Calculated properties

compound  space group  method  result
Co2AlB2  Cmmm  r2SCAN  elastic constant (C11) 405 GPa; elastic constant (C12) 188 GPa; elastic constant (C13) 150 GPa; elastic constant (C22) 338 GPa; elastic constant (C23) 152 GPa; elastic constant (C33) 344 GPa
TaNb2WSe8  Imm2  r2SCAN+rVV10  elastic constant (C44) 11.4 GPa; elastic constant (C55) 58.8 GPa; elastic constant (C66) 11.0 GPa
Zr2Ta  C2/m  r2SCAN  elastic constant (C46) 2.7 GPa
C7H11N3O2S  P-1  r2SCAN+rVV10  elastic constant (C45) -2.1 GPa; elastic constant (C46) 0.2 GPa; elastic constant (C56) 0.3 GPa
cebaite-(Ce) (Ba3Ce2(CO3)5F2)  -  r2SCAN+U  elastic constant (C46) 12.2 GPa
KYMo2O8  Pbcn  r2SCAN  elastic constant (C44) 17.4 GPa; elastic constant (C55) 26.1 GPa; elastic constant (C66) 12.0 GPa
C26H20O4  P-1  r2SCAN+rVV10  elastic constant (C45) -1.3 GPa; elastic constant (C46) -1.1 GPa; elastic constant (C56) 1.4 GPa
HfNbGa2  Amm2  r2SCAN  elastic constant (C44) 75.9 GPa; elastic constant (C55) 65.4 GPa; elastic constant (C66) 153 GPa
Rb2Cu2ZrTe4  C222  r2SCAN+rVV10  elastic constant (C11) 56.4 GPa; elastic constant (C12) 17.4 GPa; elastic constant (C13) 16.0 GPa; elastic constant (C22) 37.8 GPa; elastic constant (C23) 17.5 GPa; elastic constant (C33) 56.2 GPa
SrNi(CO3)2  R-3  r2SCAN+U  elastic constant (C11) 199 GPa; elastic constant (C12) 81.6 GPa; elastic constant (C13) 69.5 GPa; elastic constant (C33) 105 GPa; elastic constant (C44) 34.7 GPa; elastic constant (C14) 20.5 GPa
Pt8Al2Si  C2/m  r2SCAN  elastic constant (C44) 75.8 GPa; elastic constant (C55) 47.4 GPa; elastic constant (C66) 85.9 GPa; elastic constant (C15) 7.2 GPa; elastic constant (C25) 26.0 GPa; elastic constant (C35) -10.4 GPa
YHfCo2Zn  Imm2  r2SCAN  elastic constant (C11) 177 GPa; elastic constant (C12) 90.1 GPa; elastic constant (C13) 92.1 GPa; elastic constant (C22) 185 GPa; elastic constant (C23) 67.3 GPa; elastic constant (C33) 189 GPa
LaAu2Zn3  P6/mmm  r2SCAN  elastic constant (C11) 145 GPa; elastic constant (C12) 72.0 GPa; elastic constant (C13) 74.9 GPa; elastic constant (C33) 164 GPa; elastic constant (C44) 36.4 GPa
C18H12CuN6S4  P-1  r2SCAN+rVV10  elastic constant (C11) 23.3 GPa; elastic constant (C12) 13.5 GPa; elastic constant (C13) 12.5 GPa; elastic constant (C22) 21.8 GPa; elastic constant (C23) 12.5 GPa; elastic constant (C33) 19.9 GPa
C18H22Br4Hg2S2  P-1  r2SCAN+rVV10  elastic constant (C45) 1.2 GPa; elastic constant (C46) -0.9 GPa; elastic constant (C56) 4.4 GPa
Fe(VO)2(PO4)2  P21/c  r2SCAN+U  elastic constant (C44) 66.8 GPa; elastic constant (C55) 50.4 GPa; elastic constant (C66) 55.5 GPa; elastic constant (C15) 14.7 GPa; elastic constant (C25) 1.2 GPa; elastic constant (C35) -2.2 GPa
Zr3ZnS  Cmcm  r2SCAN  elastic constant (C11) 159 GPa; elastic constant (C12) 119 GPa; elastic constant (C13) 80.5 GPa; elastic constant (C22) 128 GPa; elastic constant (C23) 103 GPa; elastic constant (C33) 208 GPa
Ti5GaSi2  I4/mcm  r2SCAN  elastic constant (C11) 287 GPa; elastic constant (C12) 57.4 GPa; elastic constant (C13) 83.5 GPa; elastic constant (C33) 172 GPa; elastic constant (C44) 80.1 GPa; elastic constant (C66) 94.8 GPa
CoIr5  C2/m  r2SCAN  elastic constant (C46) 21.2 GPa
Ca8AsP5  I-4  r2SCAN  elastic constant (C11) 102 GPa; elastic constant (C12) 26.7 GPa; elastic constant (C13) 25.7 GPa; elastic constant (C33) 107 GPa; elastic constant (C44) 22.8 GPa; elastic constant (C66) 19.7 GPa
C12H14Cl2  P21/c  r2SCAN+rVV10  elastic constant (C44) 17.4 GPa; elastic constant (C55) 8.0 GPa; elastic constant (C66) 5.4 GPa; elastic constant (C15) -1.4 GPa; elastic constant (C25) 4.5 GPa; elastic constant (C35) 2.7 GPa
HfTi5N5  C2/m  r2SCAN  elastic constant (C11) 430 GPa; elastic constant (C12) 164 GPa; elastic constant (C13) 131 GPa; elastic constant (C22) 456 GPa; elastic constant (C23) 153 GPa; elastic constant (C33) 450 GPa
V3W  Fm-3m  r2SCAN  elastic constant (C11) 300 GPa; elastic constant (C12) 134 GPa; elastic constant (C44) 44.5 GPa
HfZr2Ir3  Immm  r2SCAN  elastic constant (C11) 273 GPa; elastic constant (C12) 188 GPa; elastic constant (C13) 124 GPa; elastic constant (C22) 326 GPa; elastic constant (C23) 155 GPa; elastic constant (C33) 328 GPa
La6As5P  C2/m  r2SCAN+rVV10  elastic constant (C46) 18.1 GPa
PtGeSeS2  C2/m  r2SCAN+rVV10  elastic constant (C46) 0.2 GPa
Y5Ni2Au  I4/mcm  r2SCAN  elastic constant (C11) 77.1 GPa; elastic constant (C12) 77.0 GPa; elastic constant (C13) 56.6 GPa; elastic constant (C33) 80.4 GPa; elastic constant (C44) 15.6 GPa; elastic constant (C66) 10.6 GPa
CuIrF6  C2/c  r2SCAN  elastic constant (C46) 6.1 GPa
ScFeGe  I4/mmm  r2SCAN  elastic constant (C11) 162 GPa; elastic constant (C12) 101 GPa; elastic constant (C13) 59.3 GPa; elastic constant (C33) 184 GPa; elastic constant (C44) 65.1 GPa; elastic constant (C66) 119 GPa
Sr3Zn2Ge4  C2/m  r2SCAN  elastic constant (C46) -8.6 GPa
Ta6W5Mo  Immm  r2SCAN  elastic constant (C11) 349 GPa; elastic constant (C12) 193 GPa; elastic constant (C13) 221 GPa; elastic constant (C22) 376 GPa; elastic constant (C23) 193 GPa; elastic constant (C33) 348 GPa
Cu2NiSiO5  C2/m  r2SCAN+U  elastic constant (C44) 49.2 GPa; elastic constant (C55) 57.1 GPa; elastic constant (C66) 53.6 GPa; elastic constant (C15) -41.0 GPa; elastic constant (C25) -0.4 GPa; elastic constant (C35) -46.1 GPa